With harmonic transition-state theory on optB88-vdW//rev-vdW-DF2, we obtain for the reaction Rh(hfac)(CO)2* → Rh(CO)2* + hfac* on Rh(111) precovered with 23.5 B per nm² (1.57 nm² cell, hfac: hexafluoroacetylacetonate) (remark: the same calculation in rev-vdW-DF2 missed its lab check on clean surfaces' barriers; the surface itself rearranges; the layer has a lower arrangement that the search missed; the saddle has no imaginary mode on a rigid slab; the search may have missed a lower arrangement of the layer; DFT didn't follow the whole path; an earlier saddle may be higher; may be too fast, as any rise to the separated fragments isn't counted) a log10 k_fwd (s⁻¹) at 200 °C of 7.7, a log10 k_fwd (s⁻¹) at 300 °C of 8.5 and a log10 k_fwd (s⁻¹) at 400 °C of 9.0. Calculations on the reaction C2H2* → CHC* + H* on Si-terminated HfSi(210) (axes b < c < a) with harmonic transition-state theory on optB88-vdW//rev-vdW-DF2 (remark: the same calculation in rev-vdW-DF2 missed its lab check on barriers; the barrier may be too low, as DFT didn't follow the whole path) yield a log10 k_fwd (s⁻¹) at 200 °C of 2.5, a log10 k_fwd (s⁻¹) at 300 °C of 4.5, a log10 k_fwd (s⁻¹) at 400 °C of 5.9, a log10 of the backward rate constant in site⁻¹ s⁻¹ at 300 °C and unit coverages of 7.9 and a log10 of the reactive sticking probability at 300 °C of 0.0. With harmonic transition-state theory on optB88-vdW//rev-vdW-DF2, we obtain for the reaction HCOOH* → CHOH* + O* on Mo(321) precovered with 1.8 acac per nm² (1.67 nm² cell, acac: acetylacetonate) (remark: the same calculation in rev-vdW-DF2 missed its lab check on clean surfaces' barriers; the layer has a lower arrangement that the search missed) a log10 k_fwd (s⁻¹) at 200 °C of 6.7, a log10 k_fwd (s⁻¹) at 300 °C of 7.8, a log10 k_fwd (s⁻¹) at 400 °C of 8.5 and a log10 of the backward rate constant in site⁻¹ s⁻¹ at 300 °C and unit coverages of -2.9. With harmonic transition-state theory on optB88-vdW//rev-vdW-DF2, we obtain for SiH(CH3)3(ads) → SiH(CH3)2(ads) + CH3(ads) on Cl-covered Ru(0001), initial Cl coverage 5.9 atoms nm⁻² (in-plane cell area 1.02 nm²) (remark: the same calculation in rev-vdW-DF2 missed its lab check on clean surfaces' barriers; the barrier may be too high, as the path starts above the reactants' lowest state; only an estimate, as no saddle converged; may be too fast, as any rise to the separated fragments isn't counted) a log10 k_fwd (s⁻¹) at 200 °C of 2.0, a log10 k_fwd (s⁻¹) at 300 °C of 3.5 and a log10 k_fwd (s⁻¹) at 400 °C of 4.6. Calculations on *CH2CH(CH2)O → *CH2CHCH2 + *O over Ir(100) with harmonic transition-state theory on r2SCAN+rVV10//rev-vdW-DF2 (remark: the same calculation in rev-vdW-DF2 missed its lab check on barriers) yield a log10 k_fwd (s⁻¹) at 200 °C of 6.7, a log10 k_fwd (s⁻¹) at 300 °C of 7.9, a log10 k_fwd (s⁻¹) at 400 °C of 8.8 and a log10 of the backward rate constant in site⁻¹ s⁻¹ at 300 °C and unit coverages of 4.6. With harmonic transition-state theory on RPBE//rev-vdW-DF2, we obtain for the reaction Co(EtCp)2* → Co(cyclo[C(CHCH3)CHCHCHCH])(EtCp)* + H* on Si-terminated CoSi2(111) precovered with 2.7 N(CH3)2 per nm² (in-plane cell area 1.49 nm²) (remark: may be too fast, as any rise to the separated fragments isn't counted; the reactant is unbound in this method, so this means little) a log10 k_fwd (s⁻¹) at 200 °C of 1.9, a log10 k_fwd (s⁻¹) at 300 °C of 3.8 and a log10 k_fwd (s⁻¹) at 400 °C of 5.2. With harmonic transition-state theory on rev-vdW-DF2, we obtain for the reaction Ni(CH2CHCH2)(Cp)* → Ni(Cp)* + CH2CHCH2* on Al/Ni-terminated NiAl(110) precovered with 4.3 C2H5 per nm² (in-plane cell area 0.94 nm²) (remark: this method missed its lab check on clean surfaces' barriers; the layer rearranges into a higher form than its reference, and a lower one may exist; DFT didn't follow the whole path; may be too fast, as any rise to the separated fragments isn't counted) a log10 k_fwd (s⁻¹) at 200 °C of -6.4, a log10 k_fwd (s⁻¹) at 300 °C of -3.2, a log10 k_fwd (s⁻¹) at 400 °C of -0.9 and a log10(sr) at 300 °C, with sr the reactive sticking coefficient without blocking by the layer of -17.0. With harmonic transition-state theory on optB88-vdW//rev-vdW-DF2, we obtain for SiCH3* + H* → CH4* + Si* on the silicon-terminated (110) surface of Mo5Si3 (remark: the same calculation in rev-vdW-DF2 missed its lab check on barriers; a lower path, on which other bonds change too, may exist) a log10 of the forward rate constant in s⁻¹ at 200 °C, per site at unit coverages of -14.9, a log10 of the forward rate constant in s⁻¹ at 300 °C, per site at unit coverages of -9.9, a log10 of the forward rate constant in s⁻¹ at 400 °C, per site at unit coverages of -6.5 and a log10 of the backward rate constant in site⁻¹ s⁻¹ at 300 °C and unit coverages of -4.6. With harmonic transition-state theory on RPBE//rev-vdW-DF2, we obtain for the reaction Co(tmeda)(C2H4)* → Co(tmeda)* + C2H4* on Co(0001) (tmeda: tetramethylethylenediamine) a log10 k_fwd (s⁻¹) at 200 °C of 12.0, a log10 k_fwd (s⁻¹) at 300 °C of 12.1, a log10 k_fwd (s⁻¹) at 400 °C of 12.2 and a log10 of the backward rate constant in site⁻¹ s⁻¹ at 300 °C and unit coverages of 5.1. With harmonic transition-state theory on optB88-vdW//rev-vdW-DF2, we obtain for Ti(CH3)Cl3* → Ti(CH3)Cl2* + Cl* on Si-terminated C54-TiSi2(111) with 17.6 H/nm² preadsorbed (in-plane cell area 1.36 nm²) (remark: the same calculation in rev-vdW-DF2 missed its lab check on clean surfaces' barriers; the surface itself rearranges; the layer rearranges into a higher form than its reference, and a lower one may exist; it may split as it lands; the layer has a lower arrangement that the search missed; the barrier may be far too high, as the path may not begin at the reactant's lowest pose; the saddle has no imaginary mode on a rigid slab; the search may have missed a lower arrangement of the layer; may include a further rebuilding of the surface; may be too fast, as any rise to the separated fragments isn't counted) a log10 k_fwd (s⁻¹) at 200 °C of 5.1, a log10 k_fwd (s⁻¹) at 300 °C of 6.7 and a log10 k_fwd (s⁻¹) at 400 °C of 7.8. Calculations on the reaction AlH(CH3)2* → AlH(CH3)* + CH3* on Al-terminated θ-CuAl2(001) precovered with 1.1 iPr-amd per nm² (1.83 nm² cell, iPr-amd: N,N'-diisopropylacetamidinate) with harmonic transition-state theory on rev-vdW-DF2 (remark: this method missed its lab check on clean surfaces' barriers) yield a log10 k_fwd (s⁻¹) at 200 °C of 9.2, a log10 k_fwd (s⁻¹) at 300 °C of 9.5, a log10 k_fwd (s⁻¹) at 400 °C of 9.7, a log10 of the backward rate constant in site⁻¹ s⁻¹ at 300 °C and unit coverages of 8.4 and a log10(sr) at 300 °C, with sr the reactive sticking coefficient without blocking by the layer of 0.0. Calculations on the reaction Ni(CO)* → Ni* + CO* on Al-terminated Ni2Al3(10-11) with harmonic transition-state theory on r2SCAN+rVV10//rev-vdW-DF2 (remark: the same calculation in rev-vdW-DF2 missed its lab check on barriers) yield a log10 k_fwd (s⁻¹) at 200 °C of 1.2, a log10 k_fwd (s⁻¹) at 300 °C of 3.2, a log10 k_fwd (s⁻¹) at 400 °C of 4.7 and a log10 of the backward rate constant in site⁻¹ s⁻¹ at 300 °C and unit coverages of 8.6.